{"compound": "SnC (tin carbide)", "space_group": "#186", "system": "+3% (0001) biaxial strain, out-of-plane dimension fixed", "method": "GGA-PBEsol", "conduction-band effective mass [m_0]": 0.06}
{"compound": "Bi4O4SeTe", "space_group": "#12", "system": "ε = +3% along [001], all other strain components zero", "method": "GGA-PBE", "strain energy [meV per atom]": 6.764, "σ (uniaxial, tension positive) [GPa]": 3.750}
{"compound": "rhombohedral lithium niobate", "space_group": "#161", "observed": "electronic permittivity 4.5 (single crystal, at 1060 nm, square of refractive index at 1.06 um), refractive index 2.286 (single crystal, n0), size of the birefringence 0.086 (single crystal, at 633 nm)", "method": "GGA-PBEsol", "average high-frequency dielectric constant": 5.483, "long-wavelength refractive index n_∞ averaged over polarisation directions": 2.342, "birefringence n_∥ − n_⊥ relative to the optic axis": -0.036}
{"compound": "TaNbAs2O10", "space_group": "#6", "method": "r²SCAN", "ΔH_f [eV per atom]": -1.88}
{"compound": "LaLuSc2O6", "space_group": "I-42m", "method": "GGA-PBE", "average volume per atom [Å³/atom]": 12.8}
{"compound": "TaWN2", "space_group": "#25", "system": "ε_biax = +1% in the (010) plane", "method": "PET-OMat-S (machine-learned potential)", "strain energy [meV per atom]": 4.701, "average in-plane stress (tensile positive) [GPa]": 6.739}
{"compound": "CdI2-type magnesium iodide", "space_group": "#164", "system": "ε_biax = +1.6% in the (0001) plane", "method": "rVV10", "strain energy [meV per atom]": 2.994, "average in-plane stress (tensile positive) [GPa]": 0.843}
{"compound": "Ge2SiN4", "space_group": "#11", "system": "ε_biax = -1.5% in the (001) plane", "method": "GGA-PBE", "computed bandgap energy [eV]": 2.83}
{"compound": "VS2", "space_group": "Pa-3", "system": "+2% biaxial strain in the (001) plane", "method": "CHGNet 0.3.0 (machine-learned potential)", "average volume per atom [Å³/atom]": 16.5}
{"compound": "Cd5Zn3Se8", "space_group": "#8", "method": "MACE-MPA-0+D3(BJ) (machine-learned potential)", "ΔH_f [eV per atom]": -0.61}
{"compound": "In2TeS", "space_group": "#69", "system": "ε_biax = -0.5% in the (001) plane", "method": "MACE-MPA-0 (machine-learned potential)", "strain energy [meV per atom]": 0.257, "average in-plane stress (tensile positive) [GPa]": -0.267}
{"compound": "CuSbOSe", "space_group": "#160", "method": "GW (G0W0@PBE)", "computed minimum direct band gap [eV]": 1.544}
{"compound": "HfCl4 (hafnium tetrachloride)", "space_group": "#13", "system": "ε_biax = -1.5% in the (001) plane", "method": "PBE0@PBE", "computed bandgap energy [eV]": 6.17}
{"compound": "LaH2F", "space_group": "#191", "system": "-2% uniaxial deformation along [11-20]", "method": "HSE06@PBE", "computed minimum direct band gap [eV]": 3.196}
{"compound": "MnCo", "space_group": "#221", "method": "GGA-PBEsol", "computed bandgap energy [eV]": 0.00}
{"compound": "Mg2AsI", "space_group": "#160", "system": "ε = +3% along [11-20], all other strain components zero", "method": "MACE-MPA-0 (machine-learned potential)", "strain energy [meV per atom]": 5.587, "σ (uniaxial, tension positive) [GPa]": 1.797}
{"compound": "SrSnS3", "space_group": "#62", "system": "+4.5% uniaxial deformation along [100]", "method": "GGA-PBEsol", "longest Sn–X distance (X = first-shell neighbor) [angstrom]": 2.624, "average Poisson strain [%]": -1.331}
{"compound": "Mo2S3Se", "space_group": "P3m1", "system": "+1.5% uniaxial strain along [1-100]", "method": "GGA-PBE", "remark": "doubtful: it includes the strain energy of another functional's geometry", "strain energy [meV per atom]": -1.875}
{"compound": "Sn2Si6C5Ge3", "space_group": "#156", "method": "LDA", "remark": "doubtful: it includes the strain energy of another functional's geometry", "ΔH_f [eV per atom]": 0.28}
{"compound": "Ru9Pt", "space_group": "#187", "system": "under 1.5 GPa", "method": "GGA-PBE", "density of states within about 0.2 eV of the Fermi energy [states/eV per atom]": 0.868}
{"compound": "InAlO3", "space_group": "#146", "system": "ε_biax = -1% in the (0001) plane", "method": "GGA-PBEsol", "computed bandgap energy [eV]": 2.70}
{"compound": "VW3CN3", "space_group": "Cm", "method": "PET-OMAD-S (machine-learned potential)", "average volume per atom [Å³/atom]": 10.9}
{"compound": "Li3Al", "space_group": "#139", "method": "GGA-PBE", "average volume per atom [Å³/atom]": 17.0}
{"compound": "MoReS4", "system": "sheet", "method": "r²SCAN", "E_vac − E_F [eV]": 4.55}